First-principles data

Within DFT-r2SCAN, substitutional gadolinium on the lithium site (Gd_Li) in ferroelectric lithium metaniobate (R3c, rhombohedral) is found to have a unpaired electrons outside 4f shells (charge +2) of 0.0 and a unpaired electrons outside 4f shells (charge +1) of 1.